crystal, symmetry, expt., theory, compression modulus [GPa]
KAg2Sb, Fm-3m, -, AM05, 45
BeZnI4, I222, -, SevenNet-l3i5+D3(BJ) (machine-learned potential), 9
FeCo3Sn8, P422, -, PBEsol, 120
ZrIrZnIn, F-43m, -, HSE06, 157
In3Ga2Al2Sb7, R3m, -, PBEsol, 47
PNSe, P3_2, -, PBEsol, 45
PdNiInSn, F-43m, -, PBEsol, 129
ordered Mg3Al0.5Ga0.5, P4/mmm, -, PBEsol, 46
VCo3Se4, P-43m, -, PBEsol, 61
Na2ThBr6, P-31m, -, MACE-MPA-0+D3(BJ) (machine-learned potential), 12
Pb4Se2STe, Cm, -, PET-MAD-S 1.6 (machine-learned potential), 46
Mo4C3, Cmmm, -, PET-MAD-S 1.6 (machine-learned potential), 304
cadmium metastannate, C2/m, CdSnO3 (phase not stated): bulk modulus = 185 GPa, rVV10, 91
WAgNi4, F-43m, -, PBEsol, 244
PtCuSb2, P-3m1, -, PBEsol, 109
ordered Ba0.75Sr0.25C2, C2, -, PBEsol, 46
ordered Ge0.2Si0.8C, I-4m2, -, GFN1-xTB (tight binding), 197
In3Al5P6Sb2, R3m, -, PET-MAD-S 1.6 (machine-learned potential), 67
Zn4AlGa3P4O4, P1, -, PBEsol, 99
BaRuCuGe2, I-4m2, -, PBEsol, 66
AlPS4, I-4, -, PET-OMat-S (machine-learned potential), 21
Mg3Te2S, Cm, -, rVV10, 22
CuZnGe, F-43m, -, HSE06, 88
TaPtCu4, F-43m, -, PBEsol, 223
TiVN, P4/nmm, -, PBEsol, 245
Ti3NiN, Cmcm, -, PET-OMat-S (machine-learned potential), 168
VIrPd, P63/mmc, -, PBEsol, 272
Al2TeSe4, I4/m, -, PET-MAD-S 1.6 (machine-learned potential), 23
PdAu2Zn, P4mm, -, PET-OMat-S (machine-learned potential), 131
Cs2SeN2, R-3m, -, AM05, 14
Cd2InBiO6, R3, -, MACE-MPA-0 (machine-learned potential), 130
Fe4HfSi3, P4/mmm, -, HISS, 279